Compound, Space group, System, Method, Remark, Result
cubic Ge, "Fd-3m, #227", "B on Ge's site at the perfect screw dislocation, Burgers vector 1/2⟨110⟩, line along ⟨110⟩, core structure: glide set, reconstructed with a double period, one defect per 16.1 Å of line", HSE06 on r²SCAN geometries, the same calculation in r2SCAN missed its lab check in Si; an electronic state is unsure, "defect–dislocation binding energy for q = -1, positive for attraction 0.07 eV"
GaN, P63mc, "interstitial F at the threading edge (a-type) dislocation, Burgers vector 1/3⟨11-20⟩, line along [0001], glide plane (1-100), core structure: 5/7 ring, one defect per 10.4 Å of line", HSE06 on r²SCAN geometries, the same calculation in r2SCAN missed its lab check in Si, "dislocation binding energy for a Fermi level 1.6 eV above the valence band maximum, positive if attractive 4.38 eV; dislocation binding energy for a Fermi level 2.8 eV above the valence band maximum, positive if attractive 3.15 eV"
cubic W, "Im-3m, #229", "Sc on W's site at the 1/2⟨111⟩ screw dislocation, 1/2⟨111⟩ dislocation, line along ⟨111⟩, one defect every 8.2 Å along the dislocation", RPBE on PBEsol geometries, the same calculation in r2SCAN missed its lab check, binding energy to the dislocation (positive = attractive) 0.18 eV
cubic GaAs, "F-43m, #216", "interstitial Cu at the Ga core of the 90° Shockley partial, Burgers vector 1/6⟨112⟩, line along ⟨110⟩, glide plane (111), core structure: glide set, with the double-period reconstruction, one defect per 16.0 Å of line", HSE06 on r²SCAN geometries, "the same calculation in r2SCAN missed its lab check in Si; includes the potential of a charged line, which depends on the cell", "dislocation binding energy for a Fermi level 0.45 eV above the valence band maximum, positive if attractive 0.88 eV; dislocation binding energy for a Fermi level 1.19 eV above the valence band maximum, positive if attractive 0.88 eV"
Si, Fd-3m, "Au on Si's site at the 30° Shockley partial, Burgers vector 1/6⟨112⟩, line along ⟨110⟩, glide plane (111), core structure: glide set, with its core atoms paired along the line, one defect per 15.4 Å of line", HSE06 on r²SCAN geometries, the same calculation in r2SCAN missed its lab check, "dislocation binding energy for a Fermi level 0.16 eV above the valence band maximum, positive if attractive 1.28 eV; dislocation binding energy for a Fermi level 1.11 eV above the valence band maximum, positive if attractive 1.61 eV"
hexagonal Ru, "P6_3/mmc, #194", "interstitial H at the basal ⟨a⟩ edge dislocation, dislocation with 1/3⟨11-20⟩ Burgers vector on the (0001) slip plane, line parallel to ⟨1-100⟩, supercell length 9.3 Å per defect along the line", RPBE on PBEsol geometries, the same calculation in r2SCAN missed its lab check in other metals, binding energy to the dislocation (positive = attractive) 0.41 eV
cubic Ir, "Fm-3m, #225", "Ag on Ir's site at the 1/2⟨110⟩ edge dislocation, b = 1/2⟨110⟩, line direction ⟨112⟩, slip plane (111), defect spacing of 9.4 Å along the line", r²SCAN on PBEsol geometries, this method missed its lab check in other metals, binding energy to the dislocation (positive = attractive) 1.00 eV
hexagonal SiC, "P6_3mc, #186", "F on C's site at the C core of the basal 30° Shockley partial, 4H polytype, Burgers vector 1/3⟨1-100⟩, line along ⟨11-20⟩, glide plane (0001), core structure: glide set, with its core atoms paired along the line, one defect per 12.3 Å of line", dielectric-dependent r²SCAN hybrid on r²SCAN geometries, the same calculation in r2SCAN missed its lab check in Si, "defect–dislocation binding energy for q = +1, positive for attraction 3.61 eV"
Mo, Im-3m, "Pt on Mo's site at the 1/2⟨111⟩ edge dislocation, Burgers vector 1/2⟨111⟩, line along ⟨112⟩, glide plane (110), one defect per 7.7 Å of line", RPBE on PBEsol geometries, the same calculation in r2SCAN missed its lab check in other metals, binding energy to the dislocation (positive = attractive) 1.00 eV
Cu, Fm-3m, "Ga on Cu's site at the 1/2⟨110⟩ edge dislocation, Burgers vector 1/2⟨110⟩, line along ⟨112⟩, glide plane (111), one defect per 8.7 Å of line", r²SCAN on PBEsol geometries, this method missed its lab check, binding energy to the dislocation (positive = attractive) 0.12 eV
Rh, Fm-3m, "Mn on Rh's site at the 1/2⟨110⟩ 60° dislocation, Burgers vector 1/2⟨110⟩, line along ⟨110⟩, glide plane (111), one defect per 8.0 Å of line", RPBE on PBEsol geometries, the same calculation in r2SCAN missed its lab check in other metals, binding energy to the dislocation (positive = attractive) 0.13 eV